| compound | case | theory | remark | ΔH‡(298 K) relative to separated reactants on the singlet surface [kJ mol⁻¹] |
|---|---|---|---|---|
| reaction of Ta(CH$_3$)$_2$Cl$_2$F with HF to form Ta(CH$_3$)Cl$_2$F$_2$ and CH$_4$ in the gas phase | - | r2SCAN-D4//ωB97X-D3(BJ) | the same calculation in ωB97M-V missed its lab check on activation energies | -4.8 |
| gas-phase protolysis Rh(EtCp)(cod) + N2H4 → Rh(NH2NH)(cod) + EtCpH | EtCpH: 1-ethylcyclopentadiene, cod: 1,5-cyclooctadiene | r2SCAN-D4//ωB97X-D3(BJ) | the same calculation in ωB97M-V missed its lab check on activation energies; the saddle lies below the separated products | 90.3 |